DFT results

## O5 Pd1 Se2 in C2/c, #15, point defect F_O, site 8f at 0.13 0.23 0.13
DD-RSH-CAM results
E_CBM - E(-/0): 1.32 eV

## tetragonal scheelite BiVO4, vanadium interstitial
r2SCAN with HSE06 band edges results
remark: further charges may be stable
E_CBM - E(0/+): 0.59 eV

## Ca1 Ge1 Li2 O4 in I-42m, #121, point defect Ni_Li
r2SCAN with HSE06 band edges results
E_CBM - E(3-/2-): 0.10 eV

## Ag2 F6 Hf1 in P-62m, #189, point defect Nb_Hf
r2SCAN with HSE06 band edges results
remark: further charges may be stable
E_CBM - E(0/+): 1.10 eV

## TbPO4 in I41/amd, interstitial Tb
HSE06 results
remark: 4f levels left out
E_CBM - E(3-/-): 1.78 eV

## La1 O9 Sb3 in Cmcm, #63, point defect W_Sb, site 8f at 0 0.38 0.59
DD-RSH-CAM results
remark: further charges may be stable
E_CBM - E(0/+): 0.49 eV

## Nb2P4O15 in P21, Mo on Nb's site, site 2a at 0.22 0.98 0.9
r2SCAN with HSE06 band edges results
remark: Its formation energy is below zero at every Fermi level, so either the crystal takes up this defect in bulk, or a competing phase that would limit it isn't listed
E_CBM - E(-/0): 0.11 eV

## Hf1 O4 Ti1 in P-1, #2, point defect Cl_O, site 2i at 0.22 0.08 0.88
r2SCAN with HSE06 band edges results
remark: further charges may be stable
E_CBM - E(0/+): 0.84 eV

## CaMg(AsO4)F in C2/c, Mo on As's site
HSE06 results
E_CBM - E(-/0): 0.90 eV

## orthorhombic black P, point defect Ge_P
HSE06 results
E_CBM - E(-/0): 0.51 eV

## In1 S1 Sb1 in C2/m, #12, point defect Br_S
DD-RSH-CAM results
remark: further charges may be stable
E_CBM - E(-/+): 0.28 eV

## O8 Sr2 Zr3 in C2/m, #12, point defect Ni_Zr, site 4h at 0 0.26 0.5
r2SCAN with HSE06 band edges results
remark: further charges may be stable
E_CBM - E(4-/3-): 0.08 eV

## tetragonal perovskite SrHfO3, point defect Hf_Sr
r2SCAN with HSE06 band edges results
remark: The perfect crystal gains by a distortion that a defect or a carrier set off in another calculation, so it is probably unstable at 0 K, and these numbers are for the undistorted form
E_CBM - E(+/2+): 0.68 eV

## N3 Sr2 Ta1 in Cmc2_1, #36, point defect W_Ta
r2SCAN with HSE06 band edges results
remark: further charges may be stable
E_CBM - E(0/+): 0.55 eV

## Sr2TiO(PO4)2 in Cc, Nb on Ti's site
r2SCAN with HSE06 band edges results
remark: further charges may be stable
E_CBM - E(0/+): 0.71 eV

## Ca1 O5 Ti2 in Pbam, #55, point defect Ti_Ca
DD-RSH-CAM results
remark: further charges may be stable
E_CBM - E(+/2+): 1.58 eV

## N2 O3 Ti3 in Cm, #8, point defect S_N, site 2a at 0.82 0 0.06
DD-RSH-CAM results
remark: further charges may be stable
E_CBM - E(0/+): 0.14 eV

## CuMgVO4 in Cmcm, Fe on Mg's site
r2SCAN with HSE06 band edges results
E_CBM - E(-/0): 0.25 eV

## Ca1 Se2 Sr1 in P4/nmm, #129, point defect Sr_i
r2SCAN+rVV10 with HSE06 band edges results
remark: further charges may be stable
E_CBM - E(+/2+): 0.10 eV

## Ba2 Ga1 Nb1 O6 in Fm-3m, #225, point defect H_i
r2SCAN with HSE06 band edges results
E_CBM - E(0/+): 0.78 eV

## Ca2Ti3O8 in C2/m, Ti on Ca's site
DD-RSH-CAM results
remark: further charges may be stable
E_CBM - E(+/2+): 1.08 eV

## fergusonite LuNbO4, point defect F_O, site 8f at 0.17 0.29 0.66
r2SCAN with HSE06 band edges results
remark: further charges may be stable
E_CBM - E(0/+): 1.04 eV

## In6WO12 in R-3, W on In's site
r2SCAN with HSE06 band edges results
remark: further charges may be stable
E_CBM - E(2+/3+): 0.66 eV

## Mg1 O6 Pd2 Pt1 in Cmmm, #65, point defect Pt_Mg
r2SCAN with HSE06 band edges results
E_CBM - E(0/+): 0.04 eV